Simulation summary

Within RPBE, Ag self-diffusion along the Σ11 (113)[1-10] symmetric tilt grain boundary in fcc Ag (remark: the same calculation in r2SCAN missed its lab check; may depend on the cell's width) is found to have an Em of the Ag self-interstitial along [33-2] of 0.39 eV.